ordered Hf0.5Zr0.5O2 (P21, #4), Rh atom occupying a Hf lattice site, alloy with an ordered atomic arrangement | DD-RSH-CAM (remark: a further charge may be stable) | lowest charge state that is stable -5 e